trigonal Na₂Li in P-3m1, #164 / PET-MAD-S 1.6 (machine-learned potential) / mixing energy relative to Li and Na in the Im-3m structure: 37.73 meV per atom